Calculated properties

According to PBE+D3(BJ), an isolated sheet of PtSSe [P2$_{1}$/m] (thickness 1 layer) has an average nearest-neighbor distance of 2.430 angstrom, a thickness d from the bottommost to the topmost atom of 2.666 angstrom, a lattice constant a of 3.617 angstrom and a b of 6.271 angstrom.
According to DFT (PBEsol), the (110) surface of Nb [Im-3m] (13.9 Å film) has an average nearest-neighbor distance of 2.776 angstrom, an extent of the slab's atomic coordinates along the surface normal of 11.38 angstrom and a shortest interatomic contact of 2.753 angstrom.